With r²SCAN+rVV10 with HSE06 band edges, we obtain for a vertical HfNCl/BiOBr heterostructure of monolayers an electron barrier from the lower sheet into the upper of 0.761 eV.
Calculations on a vertical In2Se3-oct/WSeS heterostructure of monolayers with r²SCAN+rVV10 with HSE06 band edges yield an electron barrier from the lower sheet into the upper of -1.27 eV.
With r²SCAN+rVV10, we obtain for Ta(110)/anatase-type TiO2(101) (remark: this method failed a lab check: a work of adhesion's change between two substrates) a work of separation of 2.22 J/m², a work of adhesion (at most twice the metal's surface energy) of 2.22 J/m² and a contact angle of 103 degrees.
With r²SCAN+rVV10, we obtain for Fm-3m NaF(100) on R-3 ZnPdF6(12-32) a work of separation of 0.465 J/m², a shortest distance across of 1.89 Å and an interface dipole of -2.11 eV.
Calculations on La3CuO6 (lanthanum copper oxide) (P2/m, monoclinic) with r²SCAN+rVV10 yield a work of adhesion to Au(111) by r2SCAN+rVV10 of 0.97 J/m².
Calculations on Y5C2Te3 (P6_3/mmc, hexagonal) with r²SCAN+rVV10 yield a density of 6.01 g/cm³, an energy above competing phases of 23 meV/atom, a cohesive energy of 5.65 eV/atom and a states at Fermi level of 0.32 per eV per atom.
With DFT-r2SCAN, we obtain for Li4TeO5 (P-1, triclinic) a density of 4.30 g/cm³, an energy above competing phases of -47 meV/atom and a cohesive energy of 4.19 eV/atom.
Calculations on the I4/mmm In(110)/4H SiC(10-10) interface, lattice match 2 with r²SCAN+rVV10 yield a shortest distance across of 2.24 Å and an interface dipole of -0.898 eV.
With DFT-r2SCAN, we obtain for Ba/BAs(110) an interface energy of -1.11 J/m².
With r²SCAN+rVV10 with HSE06 band edges, we obtain for Pca21 ZrO2(110) on F-43m CdS(110) a valence offset (film less substrate) of -1.30 eV and a conduction offset (film less substrate) of 2.10 eV.
Calculations on F-43m BAs(111)A on F-43m BeS(111)B, fit 2 with r²SCAN+rVV10 yield a work of separation of 2.70 J/m², a shortest distance across of 1.99 Å and an interface dipole of 0.768 eV.
With DFT-r2SCAN, we obtain for BiAlGe6O16 (Pmmn, orthorhombic) a density of 6.58 g/cm³ and a cohesive energy of 4.92 eV/atom.